First-principles data

We ran DFT-PBEsol on Zn3CoF8 (C2/m) (remark: doubtful) and found that its directionally averaged hole effective mass (harmonic mean) is 8.889 m_e.